DFT results

compound; space group; theory; static dielectric constant κ
SrCa2P2; P-3m1; PBEsol; 14.6